Computed values

transition-state theory on ωB97M-V//PBE0-D3(BJ) run on gas-phase reaction ZnH(hmds) → Zn + SiMe3(NHSiMe3), hmds: bis(trimethylsilyl)amido (remark: not checked against measurements; spin-contaminated) finished: log10 of the high-pressure rate constant in s⁻¹ (200 °C) = -19.5, log10 of the high-pressure rate constant in s⁻¹ (300 °C) = -13.7, log10 of the high-pressure rate constant in s⁻¹ (400 °C) = -9.6
transition-state theory on CCSD(T)//PBE0-D3(BJ) run on gas-phase reaction InH2(OH) → InH + H2O (remark: not checked against measurements) finished: log10 of the high-pressure rate constant in s⁻¹ (200 °C) = -7.1, log10 of the high-pressure rate constant in s⁻¹ (300 °C) = -3.5, log10 of the high-pressure rate constant in s⁻¹ (400 °C) = -0.9
transition-state theory on ωB97M-V//PBE0-D3(BJ) run on gas-phase reaction InH2(SiMe3) → InH + SiHMe3 (remark: not checked against measurements) finished: log10 of the high-pressure rate constant in s⁻¹ (200 °C) = -2.3, log10 of the high-pressure rate constant in s⁻¹ (300 °C) = 0.2, log10 of the high-pressure rate constant in s⁻¹ (400 °C) = 2.0
transition-state theory on PBE0-D3(BJ) run on gas-phase reaction SiF3(NHiPr) → SiHF3 + HN=CMe2 (remark: not checked against measurements) finished: log10 of the high-pressure rate constant in s⁻¹ (200 °C) = -18.4, log10 of the high-pressure rate constant in s⁻¹ (300 °C) = -13.0, log10 of the high-pressure rate constant in s⁻¹ (400 °C) = -9.1
transition-state theory on r2SCAN-D4//PBE0-D3(BJ) run on gas-phase reaction SiH3(iBu) → SiH4 + Me2C=CH2 (remark: not checked against measurements) finished: log10 of the high-pressure rate constant in s⁻¹ (200 °C) = -18.1, log10 of the high-pressure rate constant in s⁻¹ (300 °C) = -12.8, log10 of the high-pressure rate constant in s⁻¹ (400 °C) = -9.0
transition-state theory on ωB97M-V//PBE0-D3(BJ) run on gas-phase reaction SnH3(NEt2) → SnH4 + EtN=CHMe (remark: not checked against measurements) finished: log10 of the high-pressure rate constant in s⁻¹ (200 °C) = -14.6, log10 of the high-pressure rate constant in s⁻¹ (300 °C) = -9.7, log10 of the high-pressure rate constant in s⁻¹ (400 °C) = -6.3
transition-state theory on PBE0-D3(BJ) run on the gas-phase reaction TeHMe → Te + CH4 (remark: not checked against measurements; the products need a change of spin) finished: log10 of the high-pressure rate constant in s⁻¹ (200 °C) = -5.1, log10 of the high-pressure rate constant in s⁻¹ (300 °C) = -1.9, log10 of the high-pressure rate constant in s⁻¹ (400 °C) = 0.3
transition-state theory on CCSD(T)//PBE0-D3(BJ) run on gas-phase reaction GeH3Cl → GeH2 + HCl (remark: not checked against measurements) finished: log10 of the high-pressure rate constant in s⁻¹ (200 °C) = -11.2, log10 of the high-pressure rate constant in s⁻¹ (300 °C) = -6.7, log10 of the high-pressure rate constant in s⁻¹ (400 °C) = -3.6
transition-state theory on PBE0-D3(BJ) run on gas-phase reaction Hf(NEt2)4 → HfH(NEt2)3 + EtN=CHMe (remark: not checked against measurements; the saddle lies below the separated products) finished: log10 of the high-pressure rate constant in s⁻¹ (200 °C) = -6.4, log10 of the high-pressure rate constant in s⁻¹ (300 °C) = -3.0, log10 of the high-pressure rate constant in s⁻¹ (400 °C) = -0.6
transition-state theory on CCSD(T)//PBE0-D3(BJ) run on gas-phase reaction GeMe3(NHMe) → GeHMe3 + HN=CH2 (remark: not checked against measurements) finished: log10 of the high-pressure rate constant in s⁻¹ (200 °C) = -23.3, log10 of the high-pressure rate constant in s⁻¹ (300 °C) = -17.0, log10 of the high-pressure rate constant in s⁻¹ (400 °C) = -12.6
transition-state theory on PBE0-D3(BJ) run on gas-phase reaction BiH2(NMe2) → BiH + HNMe2 (remark: not checked against measurements; the products need a change of spin) finished: log10 of the high-pressure rate constant in s⁻¹ (200 °C) = -1.3, log10 of the high-pressure rate constant in s⁻¹ (300 °C) = 1.2, log10 of the high-pressure rate constant in s⁻¹ (400 °C) = 3.0
transition-state theory on ωB97M-V//PBE0-D3(BJ) run on the gas-phase reaction ZnMe(O2CH) → ZnHMe + CO2 (remark: not checked against measurements) finished: log10 of the high-pressure rate constant in s⁻¹ (200 °C) = -2.6, log10 of the high-pressure rate constant in s⁻¹ (300 °C) = 0.2, log10 of the high-pressure rate constant in s⁻¹ (400 °C) = 2.2
transition-state theory on ωB97M(2)//PBE0-D3(BJ) run on the gas-phase reaction BMe2(NiPr2) → BMe2(NHiPr) + propene (remark: not checked against measurements) finished: log10 of the high-pressure rate constant in s⁻¹ (200 °C) = -23.7, log10 of the high-pressure rate constant in s⁻¹ (300 °C) = -17.1, log10 of the high-pressure rate constant in s⁻¹ (400 °C) = -12.4
transition-state theory on r2SCAN-D4//PBE0-D3(BJ) run on gas-phase reaction AlH2(OtBu) → AlH + tBuOH (remark: not checked against measurements) finished: log10 of the high-pressure rate constant in s⁻¹ (200 °C) = -17.2, log10 of the high-pressure rate constant in s⁻¹ (300 °C) = -11.8, log10 of the high-pressure rate constant in s⁻¹ (400 °C) = -8.0
transition-state theory on ωB97M(2)//PBE0-D3(BJ) run on gas-phase reaction SiH3Me → SiHMe + H2 (remark: not checked against measurements) finished: log10 of the high-pressure rate constant in s⁻¹ (200 °C) = -15.1, log10 of the high-pressure rate constant in s⁻¹ (300 °C) = -10.0, log10 of the high-pressure rate constant in s⁻¹ (400 °C) = -6.4
transition-state theory on ωB97M-V//PBE0-D3(BJ) run on gas-phase reaction InH2(tBu) → InH3 + Me2C=CH2 (remark: not checked against measurements) finished: log10 of the high-pressure rate constant in s⁻¹ (200 °C) = -4.4, log10 of the high-pressure rate constant in s⁻¹ (300 °C) = -1.4, log10 of the high-pressure rate constant in s⁻¹ (400 °C) = 0.7